Simulation summary

When the (001) surface of Hf2NiC (Cmcm) (10.1 Å film) is calculated with MACE-MPA-0 (machine-learned potential), the surface energy σ is 2.19 J m⁻². When the (11-20) surface of Ni2SnSb (P-6m2) (9.8 Å film) is calculated with r²SCAN+rVV10, the surface energy σ is 1.51 J m⁻². We ran PET-OMat-S+D3(BJ) (machine-learned potential) on the (11-20) surface of Hg3S2Se (P3m1) (8.4 Å film) (remark: doubtful: the cells may differ in a second way, such as a distortion that only some of them made, so their differences needn't come from the stated change) and found that its surface energy σ is 0.31 J m⁻². We ran HSE on a (101̄1)-oriented HfNi₆Ge₆ surface (P6/mmm) (11.4 Å thick film) (remark: doubtful: it includes the strain energy of another functional's geometry) and found that its surface energy σ is 1.39 J m⁻². When the (110) surface of HfMnIr2 (Fm-3m) (8.9 Å film) is calculated with r²SCAN+rVV10, the surface energy σ is 2.56 J m⁻². We ran r²SCAN on a (100)-oriented NbAs₂ surface (C2/m) (8.1 Å thick film) and found that its surface energy σ is 1.50 J m⁻². When a (100)-oriented BaAg₂GaSn surface (P4/nmm) (4.7 Å thick film) is calculated with GGA-PBEsol, the surface energy σ is 0.72 J m⁻². We ran r²SCAN+SOC on a (100)-oriented SrZn₂Ge₂ surface (P4/nmm) (6.5 Å thick film) and found that its surface energy σ is 0.83 J m⁻². We ran HSE on a (010)-oriented Y₃FeAg surface (P2₁/m) (5.7 Å thick film) (remark: doubtful: it includes the strain energy of another functional's geometry) and found that its surface energy σ is 0.96 J m⁻². When a (110)-oriented In₂GaSb₃ surface (C2/m) (8.6 Å thick film) is calculated with PET-OMAD-S (machine-learned potential), the surface energy σ is 0.50 J m⁻². When a (010)-oriented ordered Mg₀.₅Hg₀.₅S surface (Cm) (10.3 Å thick film) is calculated with r²SCAN, the surface energy σ is 0.45 J m⁻². We ran PET-MAD-S 1.6 (machine-learned potential) on the (11-20) surface of Ti2GaC MAX phase (P63/mmc) (6.1 Å film) and found that its surface energy σ is 2.48 J m⁻². When the (100) surface of LaAg5Zn7 (C2) (13.7 Å film) is calculated with HSE (remark: doubtful: it includes the strain energy of another functional's geometry), the surface energy σ is 1.02 J m⁻². We ran LDA on a (110)-oriented Ca₂Ag surface (Pnma) (7.1 Å thick film) (remark: doubtful: it includes the strain energy of another functional's geometry) and found that its surface energy σ is 0.74 J m⁻². We ran r²SCAN on a (101̄0)-oriented SrMgPd₂ surface (R3̄m) (7.8 Å thick film) and found that its surface energy σ is 0.99 J m⁻². We ran HSE on a (001)-oriented IrInO₄ surface (P2/c) (7.9 Å thick film) (remark: doubtful: it includes the strain energy of another functional's geometry) and found that its surface energy σ is 1.17 J m⁻². We ran GGA-PBEsol on the (010) surface of InGaPSb (Cm) (10.6 Å film) and found that its surface energy σ is 0.51 J m⁻². We ran HISS on a (100)-oriented LaNiAgSi₂ surface (P4/nmm) (8.3 Å thick film) (remark: doubtful: it includes the strain energy of another functional's geometry) and found that its surface energy σ is 1.54 J m⁻². We ran BEEF-vdW on the (11-20) surface of CaLaRh4In2 (P-6m2) (11.3 Å film) (remark: doubtful: it includes the strain energy of another functional's geometry) and found that its surface energy σ is 1.03 J m⁻². When the (100) surface of FeRh2Co (I-4m2) (3.6 Å film) is calculated with BLYP (remark: doubtful: it includes the strain energy of another functional's geometry), the surface energy σ is 1.69 J m⁻². When a (110)-oriented FeCo₅Ga₄ surface (P4/mmm) (4.0 Å thick film) is calculated with HSE (remark: doubtful: it includes the strain energy of another functional's geometry), the surface energy σ is 1.18 J m⁻². We ran PET-OMat-S (machine-learned potential) on a (010)-oriented LaYCo₂ surface (Amm2) (6.0 Å thick film) and found that its surface energy σ is 1.08 J m⁻². When a (101̄0)-oriented LaRhGa surface (P6̄2m) (12.3 Å thick film) is calculated with HSE (remark: doubtful: it includes the strain energy of another functional's geometry), the surface energy σ is 1.09 J m⁻². We ran HSE on a (112̄0)-oriented CaYPt₄In₂ surface (P6̄m2) (4.5 Å thick film) (remark: doubtful: it includes the strain energy of another functional's geometry) and found that its surface energy σ is 1.14 J m⁻². We ran GGA-PBEsol on a (010)-oriented RuPtO₄ surface (P2₁/c) (9.0 Å thick film) and found that its surface energy σ is 1.60 J m⁻². When a (110)-oriented WIr surface (P4/mmm) (9.7 Å thick film) is calculated with r²SCAN+SOC, the surface energy σ is 3.68 J m⁻². We ran r²SCAN on the (110) surface of CsPdBr3 (C2/c) (19.0 Å film) and found that its surface energy σ is 0.12 J m⁻². When the (110) surface of Gd2AgZn (P4/mmm) (5.1 Å film) is calculated with HSE (remark: doubtful: it includes the strain energy of another functional's geometry), the surface energy σ is 1.00 J m⁻². We ran HSE12 on a (001)-oriented LaPb surface (I4₁/amd) (11.0 Å thick film) (remark: doubtful: it includes the strain energy of another functional's geometry) and found that its surface energy σ is 0.53 J m⁻². We ran PET-OMAD-S (machine-learned potential) on a (112̄0)-oriented ordered Ba₀.₅Sr₀.₅Se₀.₅Te₀.₅ surface (R3m) (7.0 Å thick film) and found that its surface energy σ is 0.62 J m⁻². When a (100)-oriented CsRh₂As₂ surface (I4/mmm) (8.0 Å thick film) is calculated with r²SCAN, the surface energy σ is 0.89 J m⁻². When a (101̄1)-oriented SrAs₂O₆ surface (P6₃/mcm) (7.9 Å thick film) is calculated with HSE03 (remark: doubtful: it includes the strain energy of another functional's geometry), the surface energy σ is 0.71 J m⁻².